DFT results

N–Mg pair (neutral atoms, isolated), lowest-energy state found, zero impact parameter, as a function of c.m. collision energy
functional: scalar-relativistic MP2
remark: not checked against measurements
minimum internuclear distance at a collision energy of 3000 eV: 0.1601 Å

orthorhombic diruthenium phosphide (Ru₂P) [Pnma], geometry optimized at the r²SCAN level, axis convention b < a < c
functional: DFT-PBEsol
v_F (Fermi-surface average): 1.93 ×10⁵ m/s

monoclinic HZO (HfZrO₄) [Pc], Mg_Hf, net magnetization 1 μB (q = -1), 0 μB (q = -2)
functional: DFT-HSE06
remark: one charge is never the lowest (negative U); from an extrapolated curve; such barriers missed their lab check, and real ones can be far lower
non-radiative electron-capture barrier by Marcus theory, starting from charge state -1: 1.96 eV

intermediate minimum on the potential energy surface for the gas-phase ligand exchange ZrF₄ + Al(C₂H₅)₃ → Zr(C₂H₅)F₃ + Al(C₂H₅)₂F, singlet state, after bond formation but before bond cleavage
functional: r2SCAN-D4//ωB97X-D3(BJ)
remark: not checked against measurements
enthalpy relative to the separated reactants at 298 K: -101.6 kJ/mol

the gas-phase ion-pair formation e⁻ + CH2=CF → CF⁺ + CH2⁻ + e⁻, parent molecule: 1-fluorovinyl radical
functional: CCSD(T)//ωB97X-D3(BJ)
remark: not checked against measurements
0 K thermochemical limit for the reaction: 13.72 eV

Mg substituting for one Cu atom in the first layer of the Cu(110) surface
functional: RPBE on rescaled rev-vdW-DF2 geometries
remark: the same calculation in rev-vdW-DF2 missed its lab check on pure metals
substitution energy E_sub (Mg on the Cu site, elemental solid reference states): -0.58 eV
energy change on moving the impurity to this site from an equivalent site 3.7 Å below the surface: -0.49 eV

reaction TiCl4* + Si* → TiCl3* + SiCl* on Si-terminated C54-TiSi2(111)
functional: harmonic transition-state theory on rev-vdW-DF2
remark: this method missed its lab check on barriers
base-10 logarithm of the per-site reverse rate constant in s⁻¹ at 300 °C and unit coverages: 6.1

aqueous cleavage of the Si-O bond of Si(CH2Cl)(OH)2-OSiH3 (a cluster model of a low-k film or a silane's monolayer) by OH⁻, 3 added explicit waters, c(etchant) = 1 mol/L, along the associative path
functional: B3LYP-D4/C-PCM
remark: this method missed its lab check
Gibbs free energy increase at 25 °C between the two points that define the ωB97M-V barrier: 67.2 kJ/mol

clean (0001) facet of Ru, reaction MoO2Cl2 → MoO2Cl2* (between the inhibitors) at a full inhibitor layer of bis(dimethylamino)dimethylsilane (bound by SiMe2(NMe2)2 → SiC6H17N2* + ½ H2; 1.9 per nm²), surface cell area 1.57 nm²
functional: r2SCAN+rVV10
remark: not checked against measurements; the inhibitors move aside, over an unknown barrier; the top may be a constrained point on the way into the layer
ΔE_TS (vs. separated reactants): -0.92 eV

low-density non-crystalline InGaZnO₄ (mass density 4.75 g/cm³), Zn atom (bonded to 4 O; 2.75 Å from the defect) at an O vacancy holding one H (charge -1; as H on metal; the missing O was bonded to 1 Ga and 2 Zn; nearest metals Ga at 1.8 Å, Zn at 2.3 Å, Zn at 2.7 Å, In at 3.1 Å and Ga at 3.8 Å)
functional: DFT-r2SCAN
remark: such values missed their lab check; a learned potential made the glass; metals trap two of the electrons, and in HSE06 such forms are almost never as stable as charge +1
⁶⁷Zn C_Q: 26.1 MHz
quadrupole asymmetry parameter η: 0.63

the reaction CH2CHC(O)CHCCHC* + O* → CHCHC(O)CHCCHC* + OH* on Ni(111)
functional: RPBE//rev-vdW-DF2
transition-state energy relative to the separately adsorbed reactants: 1.58 eV

fcc Ir(111) / 1 atomic plane of rock-salt TiN(001) / fcc Ir(111) junction, written from the bottom layer up, lattice-matched with 16:11:16 surface cells, strains up to 2.4%, close-packed rows misoriented by 4° at the lower interface and 4° at the upper, upper lead in the same crystal orientation as the lower
functional: DFT-r2SCAN
remark: an idealized interface
Q_Bader/A of the lower Ir: -2.0 e/nm²
net Bader charge per unit area of the TiN: 4.3 e/nm²
σ_Bader(Ir, top): -2.3 e/nm²

sphalerite zinc selenide, C_Se, optimal growth conditions for doping, C at 0 eV and Se at -1.7 eV on a chemical-potential scale where the pure elements are 0
functional: r2SCAN with HSE06 band edges
remark: not checked against measurements
defect formation energy ΔH_D,q (q = 0, E_F = E_V): 4.80 eV
defect formation energy ΔH_D,q (q = -1, E_F = E_V): 5.01 eV
defect formation energy ΔH_D,q (q = -2, E_F = E_V): 6.31 eV
E_form (E_F at midgap): 3.80 eV

polar orthorhombic (Pca21) Hf0.5Zr0.5O2 with Ce on 12.5% of the cation sites, stress-free, one quasi-random Hf14Zr14Ce4O64 cell
functional: HSE06 on r2SCAN+rVV10 geometries
remark: not checked against measurements
calculated bandgap (counting any defect levels): 3.87 eV

solid Ti(C8H13O3)2(OiPr)2 (C8H13O3 has SMILES CC([O-])=CC(=O)OC(C)(C)C), hypothetical molecular crystal isostructural with the Zr analogue, space group C2/c, 2 f.u. per primitive cell, ordered approximation to a disordered crystal
functional: rev-vdW-DF2
Ti-O bond length (avg.): 1.979 Å
shortest intermolecular H···H distance: 2.14 Å
intermolecular d_min(C···H): 2.76 Å
intermolecular d_min(O···H): 2.62 Å

bare Pnma-NiSi(010) (shortest cell edge along b), surface Ni atom (bonded to 4 Si, and to C and Al of the adsorbate; 0.2 Å above the adsorbate-free surface's top heavy atom) beside reacted AlEt3 (split into C4H10Al (on Ni) and C2H5 (on Si)), θ = 0.89 nm⁻²
functional: r2SCAN on r2SCAN+rVV10 geometries
remark: the thin slab distorts; the surface is metastable, as it has a lower form; other products may be lower
Ni Bader charge (ground state): -0.54 e
atoms-in-molecules (AIM) charge on Ni with the core vacancy present and its charge counted: -0.12 e